Calculated properties

Measurements on Fe0.8Ni0.2 (alloy) find a saturation moment per atom of 2.22 μB.
Q: What does r²SCAN give for Fe4Ni (I4/m)?
A: The net magnetic moment μ is 2.39 μB/atom.

Task: estimate the r²SCAN result for Ta5Mo4Mn (P4/mmm, No. 123).
Answer: net magnetic moment μ 0.00 μB/atom

Q: What does r2SCAN+rVV10 give for Cd3Te2S (Imm2, No. 44)?
A: The net magnetic moment μ is 0.00 μB/atom.

Task: estimate the vdW-DF3-opt2 result for lead sulfide (Cmcm, No. 63).
Answer: net magnetic moment μ 0.00 μB/atom